Calculated properties

Formula	System	Theory	Remark	Result
gas-phase reaction SiCl(CH3)3 + cyclo[OSiH2OSiH2OSiH2OSiH2] → Si(CH3)3(OSiH2OSiH2OSiH2OSiH2Cl)	second reactant: a molecular model of a siloxane ring of four Si; surface modeled: silica	ωB97M-V//ωB97X-D3(BJ)	not checked against measurements	H(products) − H(reactants) at 298 K -9.0 kJ/mol; molar Gibbs energy change on reaction at 100 °C and a pressure of 1 bar 51.0 kJ/mol; molar Gibbs energy change on reaction at 200 °C and a pressure of 1 bar 68.5 kJ/mol; molar Gibbs energy change on reaction at 300 °C and a pressure of 1 bar 85.9 kJ/mol; molar Gibbs energy change on reaction at 400 °C and a pressure of 1 bar 103.3 kJ/mol
gas-phase reaction PH2(tBu) + HF → PH(tBu)F + H2	-	ωB97M(2)//PBE0-D3(BJ)	-	molar enthalpy of reaction, Δ_rH_m, at 298 K -12.5 kJ/mol
Ru(dmbd)(CO)2(g) + HCl(g) → RuH(dmbd)Cl(CO)2(g) (oxidative addition)	dmbd: 2,3-dimethylbutadiene	PW6B95-D3(BJ)//ωB97X-D3(BJ)	the same calculation in ωB97M-V missed its lab check on transition metals' reaction enthalpies; a species has a lower, rearranged form; the path may end in a higher isomer of the product	H(products) − H(reactants) at 298 K -96.8 kJ/mol
gas-phase reaction NO → N + O	-	PBE0-D3(BJ)	not checked against measurements	298 K enthalpy of reaction 632.7 kJ/mol; entropy change on reaction at a temperature of 298 K and a pressure of 1 bar 104 J/(mol K)
gas-phase reaction InMe2(OiPr) + NH3 → InMe(NH2)(OiPr) + CH4	-	r²SCAN-D4//PBE0-D3(BJ)	not checked against measurements	molar enthalpy of reaction, Δ_rH_m, at 298 K -33.0 kJ/mol
gas-phase reaction Al(CH3O)Cl2 → Al(HCHO)Cl + HCl	-	r²SCAN+rVV10//PBE0-D3(BJ)	not checked against measurements	298 K enthalpy of reaction 379.3 kJ/mol
gas-phase reaction Rh(allyl)(cod) + H2 → RhH(cod) + propene	cod: 1,5-cyclooctadiene	ωB97M(2)//PBE0-D3(BJ)	not checked against measurements	molar enthalpy of reaction, Δ_rH_m, at 298 K 126.3 kJ/mol
gas-phase reaction Rh(acac)3 → Rh(acac)2(CH3) + CH3C(O)CHCO	acac: acetylacetonate	RPBE//PBE0-D3(BJ)	not checked against measurements	298 K enthalpy of reaction 127.3 kJ/mol
gas-phase reaction BHF2 → BF2 + H	-	ωB97M(2)//PBE0-D3(BJ)	not checked against measurements	298 K enthalpy of reaction 454.3 kJ/mol
the gas-phase ligand exchange GaF3 + BH3 → GaHF2 + BH2F	-	r²SCAN-D4//ωB97X-D3(BJ)	not checked against measurements	H(products) − H(reactants) at 298 K -97.0 kJ/mol
gas-phase reaction AlMe2Cl + HF → AlMe2F + HCl	-	CCSD(T)//PBE0-D3(BJ)	-	molar enthalpy of reaction, Δ_rH_m, at 298 K -24.4 kJ/mol
gas-phase reaction AlH(N(CH3)2)2 → AlH(N(CH3)2) + N(CH3)2	-	RPBE//PBE0-D3(BJ)	not checked against measurements	298 K enthalpy of reaction 317.5 kJ/mol
gas-phase reaction Ti(MeCp)(OiPr)3 → Ti(MeCp)H(OiPr)2 + Me2CO	-	r²SCAN-D4//PBE0-D3(BJ)	not checked against measurements	molar enthalpy of reaction, Δ_rH_m, at 298 K 190.0 kJ/mol
gas-phase reaction RhO2 → RhO + O	-	optB88-vdW//PBE0-D3(BJ)	not checked against measurements	298 K enthalpy of reaction 494.4 kJ/mol
gas-phase protolysis Ru(EtCp)(dmpd) + HCl → Ru(dmpd)Cl + EtCpH	EtCpH: 1-ethylcyclopentadiene, dmpd: 2,4-dimethylpentadienyl	PW6B95-D3(BJ)//ωB97X-D3(BJ)	the same calculation in ωB97M-V missed its lab check on transition metals' reaction enthalpies	H(products) − H(reactants) at 298 K 147.3 kJ/mol
the gas-phase reaction cyclo[CH(CH3)CH2CH2CH2CH2] → cyclo[C(CH3)CH2CH2CH2CH] + H2	-	CCSD(T)//PBE0-D3(BJ)	not checked against measurements	298 K enthalpy of reaction 104.3 kJ/mol
gas-phase reaction Al(Me-amd)Cl2 → Al(Me-amd)Cl + Cl	Me-amd: N,N'-dimethylacetamidinate	ωB97M-V//PBE0-D3(BJ)	not checked against measurements	298 K enthalpy of reaction 531.1 kJ/mol
gas-phase reaction SiHCl3 → SiCl2 + HCl	-	PBE0-D3(BJ)	-	molar enthalpy of reaction, Δ_rH_m, at 298 K 234.3 kJ/mol; reaction entropy at a temperature of 298 K and a pressure of 1 bar 154 J/(mol K)
gas-phase reaction AlH2(hfac) → AlH(hfac) + H	hfac: hexafluoroacetylacetonate	RPBE//PBE0-D3(BJ)	not checked against measurements	298 K enthalpy of reaction 261.3 kJ/mol
gas-phase reaction (CH3)3CNH2 → CH3C(CH3)CH3 + NH2	-	PBE0-D3(BJ)	not checked against measurements	298 K enthalpy of reaction 337.3 kJ/mol; entropy change on reaction at a temperature of 298 K and a pressure of 1 bar 184 J/(mol K)
gas-phase reaction Ir(EtCp)(chd) → Ir(chd) + EtCp	chd: 1,3-cyclohexadiene	optB88-vdW//PBE0-D3(BJ)	not checked against measurements	298 K enthalpy of reaction 472.2 kJ/mol
the gas-phase reaction MoOCl3 → MoCl3 + O	-	RPBE//PBE0-D3(BJ)	not checked against measurements	298 K enthalpy of reaction 615.8 kJ/mol
HfCl3 + SiCl4 abstraction channel of the gas-phase HfCl4 + SiCl3 reaction	-	ωB97M-V//ωB97X-D3(BJ)	this method missed its lab check on transition metals' reaction enthalpies; strong spin-orbit coupling is left out	H(products) − H(reactants) at 298 K 33.5 kJ/mol; molar Gibbs energy change on reaction at 100 °C and a pressure of 1 bar 37.0 kJ/mol; molar Gibbs energy change on reaction at 200 °C and a pressure of 1 bar 38.0 kJ/mol; molar Gibbs energy change on reaction at 300 °C and a pressure of 1 bar 39.1 kJ/mol; molar Gibbs energy change on reaction at 400 °C and a pressure of 1 bar 40.2 kJ/mol
gas-phase insertion pathway from MoOF4 + SiH2 to MoO(SiH2F)F3	-	ωB97M-V//ωB97X-D3(BJ)	this method missed its lab check on transition metals' reaction enthalpies	H(products) − H(reactants) at 298 K -259.2 kJ/mol; molar Gibbs energy change on reaction at 100 °C and a pressure of 1 bar -209.2 kJ/mol; molar Gibbs energy change on reaction at 200 °C and a pressure of 1 bar -195.3 kJ/mol; molar Gibbs energy change on reaction at 300 °C and a pressure of 1 bar -181.4 kJ/mol; molar Gibbs energy change on reaction at 400 °C and a pressure of 1 bar -167.6 kJ/mol
the gas-phase reaction Nb(CH3)3Cl2 → Nb(CH3)3Cl + Cl	-	RPBE//PBE0-D3(BJ)	not checked against measurements	298 K enthalpy of reaction 349.7 kJ/mol
gas-phase reaction Co(MeCp)2 + HF → Co(MeCp)F + MeCpH	-	CCSD(T)//PBE0-D3(BJ)	not checked against measurements; a ground state's spin is unsure; a large T1 diagnostic	molar enthalpy of reaction, Δ_rH_m, at 298 K 129.6 kJ/mol
the gas-phase reaction CHF3 → CF2 + HF	-	rev-vdW-DF2//PBE0-D3(BJ)	not checked against measurements	298 K enthalpy of reaction 233.0 kJ/mol
gas-phase reaction Ca(iPr-amd)2 + H2O → Ca(OH)(iPr-amd) + HiPr-amd	iPr-amd: N,N'-diisopropylacetamidinato	PBE0-D3(BJ)	not checked against measurements	molar enthalpy of reaction, Δ_rH_m, at 298 K 42.8 kJ/mol; reaction entropy at a temperature of 298 K and a pressure of 1 bar 53 J/(mol K)
gas-phase reaction TaCl4(NHEt) → TaCl4(NH2) + C2H4	-	ωB97M(2)//PBE0-D3(BJ)	not checked against measurements	molar enthalpy of reaction, Δ_rH_m, at 298 K 78.7 kJ/mol
gas-phase reaction Ru(acac)2(cod) + NH3 → Ru(NH2)(acac)(cod) + Hacac	acac: acetylacetonato, cod: 1,5-cyclooctadiene	r²SCAN-D4//PBE0-D3(BJ)	not checked against measurements	molar enthalpy of reaction, Δ_rH_m, at 298 K 123.0 kJ/mol
gas-phase conversion of Rh(CH2CHCH2)3 to Rh(CH2CHCH2)2(SiCl3) via silylation by SiHCl3 with release of CH3CHCH2	-	ωB97M-V//ωB97X-D3(BJ)	not checked against measurements	H(products) − H(reactants) at 298 K -88.5 kJ/mol; molar Gibbs energy change on reaction at 100 °C and a pressure of 1 bar -92.4 kJ/mol; molar Gibbs energy change on reaction at 200 °C and a pressure of 1 bar -92.9 kJ/mol; molar Gibbs energy change on reaction at 300 °C and a pressure of 1 bar -93.2 kJ/mol; molar Gibbs energy change on reaction at 400 °C and a pressure of 1 bar -93.4 kJ/mol
the gas-phase reaction Al(CH3)ClF → AlClF + CH3	-	ωB97M(2)//PBE0-D3(BJ)	not checked against measurements	298 K enthalpy of reaction 354.8 kJ/mol